In-Ga-Zn oxide (amorphous, 2:3:1 metal atomic ratio), 15 O atoms (those within 4 Å of the defect) at an O vacancy holding one H (charge +1; as H on metal; the missing O was bonded to 1 In, 2 Ga and 1 Zn; nearest metals Ga at 1.8 Å, Zn at 2.2 Å, In at 2.4 Å, Ga at 3.1 Å and Zn at 3.5 Å) by r2SCAN (remark: not checked against measurements; a learned potential made the glass; includes a lasting rearrangement of the glass; without the cell's charged background, about 0.2 eV higher per unit of positive charge) => mean O 1s ΔBE (initial state, same atoms, defective minus defect-free) 0.02 eV
Si-H bond cleavage in SiH(SiH₃)₂-H (Si cluster model) by aqueous F⁻, etchant at 1 mol/L, no additional explicit waters, associative path by ωB97M-V/SMD//B3LYP-D4 (remark: this method missed its lab check; no saddle was found, so a constrained structure stands in for it; with so few waters the separated reactants lie too high, so the etchant seems too reactive) => relative electronic energy of TS1 (Si–F bond forming, separated reactants = 0) -28.7 kJ/mol, ΔE(TS2, Si–H cleavage) relative to separated reactants 46.4 kJ/mol
HfO₂:La (Pca2₁, 6.25% cation-site substitution, 1.56% of O sites vacant for charge balance), in-plane lattice fixed to the polar phase's (001) plane at +3% biaxial strain, most stable orientation of this phase, one Hf₃₀La₂O₆₃ special quasirandom structure by LDA (remark: not checked against measurements) => energy referenced to the polar Pca21 film -25.5 meV per formula unit
SiHCl₃* → SiCl₃* + H* on Co/Si-terminated CoSi(100) with 2.6 acac per nm², 1.56 nm² cell, acac: acetylacetonate by RPBE//rev-vdW-DF2 (remark: a lower path may have been missed; DFT didn't follow the whole path; the reactant is unbound in this method, so this means little) => E_a from the adsorbed reactant 1.40 eV
transfer of one hydrogen atom from CH₂* to the surface, leaving CH*, on RhAl(110) (Al/Rh-terminated, 5.9 preadsorbed Al(CH₃)/nm²), simulation cell of 1.01 nm² in the surface plane by rev-vdW-DF2 (remark: not checked against measurements; an adsorbed state may be short-lived) => reaction energy with each species adsorbed separately 0.57 eV
HfF4(100), ligand transfer F* + AlCl3 → Cl* + AlFCl2, which hands Cl to a top Hf atom (originally bonded to 6 F), 1.52 nm² cell by rev-vdW-DF2//r²SCAN+rVV10 (remark: not checked against measurements) => E(most strongly bound state found) − E(separated reactants) -1.69 eV, energy change from the most tightly bound state found to the separated products 1.70 eV
Si vacancy decorated with 4 H atoms near the interface of Si₃N₄ on Si(001), z = 1.2 Å into Si, with z = 0 at interface 1 by r2SCAN (remark: one site in one model; shallow levels aren't counted) => stable charge state throughout the Si band gap 0.00 e
aqueous conversion of [Bi(C2H7NO)(OH)(H2O)3]²⁺ (pentagonal pyramidal, singlet, ligand bound by 1 alcohol OH and 1 amine N, protonated at coordinated alcohol O) to [Bi(C2H6NO)(H2O)4]²⁺ (pentagonal pyramidal, singlet, ligand bound by 1 alcohol O and 1 amine N), balanced by liquid water; ligand, in any protonation state: ethanolamine by r²SCAN-D4/SMD//B3LYP-D4 with no outer waters (remark: not checked against measurements) => standard free energy change ΔG° at 25 °C 0.8 kJ/mol
cubic indium oxide, Mn atom occupying an In lattice site (Mn_In), In site with 6 O ligands, mean bond length 2.19 Å, net spin moment 3 μB when the charge is +1 and 4 μB when it is 0, metastable geometry at charge +1 by HSE06 (remark: the host also self-traps holes; such barriers missed their lab check, and real ones can be far lower) => classical barrier for hole capture at charge state 0 (configuration-coordinate diagram) 0.04 eV, ΔE_b for h⁺ capture (Marcus), initial charge state 0 0.01 eV
gaseous AsHF2, name: difluoroarsine by binary-encounter-Bethe (BEB) theory on Hartree-Fock orbitals with an ωB97M-V threshold (remark: this method missed its lab check) => peak value of the total electron ionisation cross-section Q_ion 5.24 Å²
gaseous SiCl3(hfac), name: trichloro(hexafluoroacetylacetonato)silane by ωB97M-V without VV10//ωB97X-D3(BJ) (remark: not checked against measurements) => static electronic polarizability (α_xx + α_yy + α_zz)/3 19.8 Å^3
fluorinated wurtzite ZnO(10-10), with 11.9 F per nm², surface Zn atom (bonded to 3 O, and to Cl of the adsorbate; 2.6 Å below the adsorbate-free surface's top heavy atom) beside reacted TiCl4 (split into Cl3Ti (on F, O and Zn) and Cl (on Zn)), coverage 0.75 per nm² by r²SCAN ΔSCF on r²SCAN+rVV10 geometries (remark: its lab check passed, but had no case like this; the surface is metastable, as it has a lower form; its calibration, in a metal, may not carry over; other products may be lower) => Zn 2p3/2 binding energy (referenced to the vacuum level of the adsorbate-free surface, calibrated to one measured line) 1028.15 eV
amorphous SiBCN with 8% H (modelled as Si28B24N54C8H10), reaction Si-N + CH3OH → Si-OCH3 + H-N of one molecule with one Si-N bond, at one 1.79 Å bond picked as typical, with the attacked Si bonded to 4 N, and the leaving N to 3 Si at angles of 114° and 132° to the bond by transition-state theory on r²SCAN+rVV10 (remark: not checked against measurements; the glass is a bond-switching model; other bonds change too; the attacked bond doesn't fully break; no tunnelling or back reaction) => log10 of the pre-exponential factor in s⁻¹ at 25 °C, including the zero-point contribution 13.2, log10 of the pre-exponential factor in s⁻¹ at 400 °C, including the zero-point contribution 12.4, log10 of the pre-exponential factor in s⁻¹ at 900 °C, including the zero-point contribution 12.1
uncovered TiN(100) surface, reaction RuCp2 → Ru(C5H5)* + C5H5* (dissociative adsorption), 1.16 nm² slab cell by rev-vdW-DF2//r²SCAN+rVV10 (remark: r2SCAN+rVV10 missed its lab check on barriers; a barrierless path may exist; a higher saddle may lie on the way; the saddle covers only a later part of the step; the saddle covers only part of the step) => barrier for the reverse reaction 0.28 eV
niobium trialuminide (NbAl₃) [I4/mmm, tetragonal], D0₂₂ structure, uniaxial strain (not stress) normal to (100), lateral lattice constrained by r2SCAN => bond length d of the most stretched Al–Al pair at a tensile strain of 15% 2.921 Å
reaction Al(dmap)Cl* → Al(dmap)* + Cl* on Al-terminated NiAl(100), dmap: 1-dimethylamino-2-propoxide by rev-vdW-DF2 (remark: this method missed its lab check) => E_a from the adsorbed reactant 0.12 eV
polar Pca2₁ phase of HfO₂ with 6.25 cat.% Mg and 6.25 cat.% W, fully relaxed Hf₂₈Mg₂W₂O₆₄ supercell, one special quasi-random structure by r²SCAN+rVV10 => average Z*_Born(Mg) 2.36 e, average Z*_Born(Hf) 5.22 e, average Z*_Born(W) 6.58 e, average Z*_Born(O) -2.56 e
tantalum trialuminide (TaAl₃) [I4/mmm, tetragonal], D022, uniaxial [100] tension under a fixed hydrostatic pressure of 4 GPa, all other stress components relaxed, stress and strain taken as increments from the hydrostatic state by RPBE (remark: not checked against measurements; in r2SCAN an instability sets in before the peak) => theoretical tensile strength, taken at the first true-stress peak 20.9 GPa, engineering tensile strain at peak stress 13.8 %
amorphous indium gallium oxide with an atomic In:Ga ratio of 3:1, O atom (bonded to 4 In; 3.25 Å from the defect) at two interstitial H from a split H2 (charge 0; as one H on metal and a hydroxyl; the metals nearest to either H are In at 1.9 Å, In at 2.4 Å, Ga at 2.4 Å, In at 2.5 Å and In at 2.9 Å) by HSE06 on r²SCAN geometries (remark: such values missed their lab check; a learned potential made the glass) => oxygen-17 quadrupolar coupling C_Q 2.62 MHz
amorphous Ru36Al24N40, melt-quenched, atoms at rest by r²SCAN + Kubo-Greenwood on PBEsol geometries (remark: this method missed its lab check on glasses; the true value may be far higher, owing to localization; some light atoms bonded to each other; its elements have begun to separate, so it may depend on the cell's size; a learned potential made the glass) => residual electrical resistivity ρ_res 367 uOhm cm
the reaction cyclo[CH2CH2CH2CHCHCH]* → chd* + H* on Mo/Si-terminated tetragonal MoSi2(110), chd: 1,3-cyclohexadiene by harmonic transition-state theory on optB88-vdW//rev-vdW-DF2 (remark: the same calculation in rev-vdW-DF2 missed its lab check on barriers) => log10(k_1/s⁻¹), forward step, T = 200 °C 8.6, log10(k_1/s⁻¹), forward step, T = 300 °C 9.3, log10(k_1/s⁻¹), forward step, T = 400 °C 9.8, base-10 logarithm of the per-site reverse rate constant in s⁻¹ at 300 °C and unit coverages 7.2
α-Al2O3 [R-3c], C on Al's site next to Zn on Al's site, charge +1, C1 symmetry, local vibrational mode: the highest of 3, mainly a stretch of O-C by r2SCAN (remark: its lab check passed, but had no case like this) => harmonic vibrational wavenumber 1442 1/cm, harmonic wavenumber ν̃ with the defect's carbon-12 atom replaced by carbon-13 1400 1/cm, harmonic frequency ω with an O atom 1.28 Å away from the defect's C labeled as ¹⁸O instead of ¹⁶O 1427 1/cm
B on Si's site with added H near the interface of SiO2 on Si(001) (model 2), 2.8 Å into the Si from interface 1 by HSE06 (remark: one site in one model; one charge is only metastable; this method missed its lab check) => thermodynamic transition level ε(-1/-2) relative to the Si valence band maximum 1.57 eV
wurtzite AlN [P63mc], O on N's site next to Zr on Al's site, charge +1, spin 1/2, about Cs symmetry, nucleus: Al with 4 N at 1.86 to 1.93 Å, 2.95 Å from the atom with the most spin, mean of 2 alike by HSE06 => aluminum-27 nuclear quadrupole coupling eQV_zz/h -5.29 MHz, η_EFG 0.77, N↑ − N↓ in the atom's Voronoi cell 0.013 electrons, net s-electron spin within the atom's projector augmented-wave sphere 0.001 electrons, integrated d spin density inside the atomic PAW sphere 0.002 electrons
amorphous indium gallium oxide with an atomic In:Ga ratio of 1:5, O atom (bonded to 1 In and 2 Ga at 1.84 to 2.15 Å), quenched sample no. 8, free of defects by r²SCAN with semicore states (remark: such values missed their lab check; a learned potential made the glass; the sign means little, as η is near 1) => oxygen-17 quadrupolar coupling C_Q -4.81 MHz
Zr diffusion along the Σ3(112)[11̄0] symmetric tilt GB in bcc Mo by r2SCAN (remark: this method missed its lab check) => energy of the segregated solute minus that at its most stable site in bulk Mo -0.06 eV
rhenium (Re) [P6₃/mmc, hexagonal], free-standing 1.91 nm thick (10-10) film, 16-atomic-layer slab, Re-terminated on both sides with an unrelaxed first interlayer spacing of 0.80 Å by RPBE on rescaled r²SCAN geometries (remark: not checked against measurements) => excess energy with respect to bulk at 0 K 0.265 eV/atom, effective surface energy γ_eff at 0 K (excess energy per nominal area) 2.71 J m-2
glassy Ga₂O₃, O atom (bonded to 3 Ga at 1.90 to 2.12 Å), quenched sample no. 7, free of defects by LAK on r²SCAN geometries (remark: such values missed their lab check; a learned potential made the glass) => oxygen-17 quadrupolar coupling C_Q 5.01 MHz
dissociation of adsorbed HCOOH into adsorbed CHOH and O on O-precovered Ru(0001) (5.9 O atoms per nm²), simulation cell of 1.02 nm² in the surface plane by harmonic transition-state theory on r²SCAN+rVV10//rev-vdW-DF2 (remark: the same calculation in rev-vdW-DF2 missed its lab check on clean surfaces' barriers; the barrier may be too high, as the path starts above the reactants' lowest state) => log10(k_1/s⁻¹), forward step, T = 200 °C -0.8, log10(k_1/s⁻¹), forward step, T = 300 °C 1.4, log10(k_1/s⁻¹), forward step, T = 400 °C 3.0, base-10 logarithm of the per-site reverse rate constant in s⁻¹ at 300 °C and unit coverages 4.1
one Ne atom on free-standing graphene with an N-substituted divacancy (4 rim atoms replaced) by transition-state theory on rev-vdW-DF2 on r²SCAN+rVV10 geometries (remark: not checked against measurements; rough, by a factor of ten or more; no tunnelling) => log₁₀ of the per-pore translocation rate in s⁻¹ from gas at 25 °C and 1 bar -46.5, log₁₀ of the per-pore translocation rate in s⁻¹ from gas at 400 °C and 1 bar -17.3
the reactant complex of the gas-phase protolysis Zr(N(CH3)2)4 + HCOOH → Zr(N(CH3)2)3(HCOO) + HN(CH3)2, singlet by PW6B95-D3(BJ)//ωB97X-D3(BJ) (remark: not checked against measurements) => enthalpy relative to the separated reactants at 298 K -44.4 kJ/mol
OsAl [Pm-3m], W migration by the vacancy mechanism, starting from W on Os's site and a vacancy of Os, whose lowest pair has W moved to Al's site by RPBE on r²SCAN geometries (remark: not checked against measurements; may not be converged with the cell's size; the host rearranges differently round the pair and the lone vacancy) => vacancy–solute binding energy, positive for attraction 0.84 eV